DFT results

When Fr2ReF7 (francium rhenium fluoride) in No. 15 is calculated with r2SCAN meta-GGA, the atomic volume is 19.5 Å^3/atom.
We ran r2SCAN meta-GGA on intermetallic Ca2Au3ZnGa4 in No. 115 and found that its atomic volume is 19.9 Å^3/atom.
We ran r2SCAN meta-GGA on LaMgCu2Ge2 (lanthanum magnesium copper germanide) in No. 164 and found that its atomic volume is 18.5 Å^3/atom.
When intermetallic Rh3ZnAl2 in No. 123 is calculated with r2SCAN meta-GGA, the atomic volume is 13.2 Å^3/atom.
We ran r²SCAN+U on Nd2Mo2O7 (neodymium molybdenum oxide) in No. 88 and found that its atomic volume is 13.2 Å^3/atom.
When ScMn6As4 (scandium manganese arsenide) in No. 187 is calculated with r2SCAN meta-GGA, the atomic volume is 16.2 Å^3/atom.
We ran r2SCAN meta-GGA on intermetallic LiLaPdSn in No. 216 and found that its atomic volume is 21.1 Å^3/atom.
We ran r2SCAN meta-GGA on intermetallic Pt2Cu2Zn7 in No. 44 and found that its atomic volume is 14.1 Å^3/atom.
When NaLiTeSe3 in P21/m is calculated with r²SCAN+rVV10, the atomic volume is 24.9 Å^3/atom.
When intermetallic FeRuIr6 in No. 123 is calculated with r2SCAN meta-GGA, the atomic volume is 13.9 Å^3/atom.
We ran r2SCAN meta-GGA on intermetallic Na2BaAu4 in No. 139 and found that its atomic volume is 23.0 Å^3/atom.
When Ti6ZnC4 (titanium zinc carbide) in No. 63 is calculated with r2SCAN meta-GGA, the atomic volume is 11.9 Å^3/atom.